tetragonal P42/nmc HfO2 with Mn substituting 3.12% of the cation sites and charge-compensating vacancies on 1.56% of the O sites, fully relaxed Hf31MnO63 supercell, one special quasi-random structure by r²SCAN+rVV10 (remark: the cell is held, and may deform if free) -> mean Born effective charge of Mn 2.50 e, mean Born effective charge of Hf 5.23 e, mean Born effective charge of O -2.61 e
Mn-doped monoclinic Hf0.5Zr0.5O2 (P21/c) with Mn on 9.38% of cation sites and charge-compensating vacancies on 4.69% of O sites, fully relaxed Zr15Hf14Mn3O61 supercell, one special quasi-random structure by r²SCAN+rVV10 -> mean Born effective charge of Mn 2.43 e, mean Born effective charge of Hf 5.08 e, mean Born effective charge of Zr 5.19 e, mean Born effective charge of O -2.56 e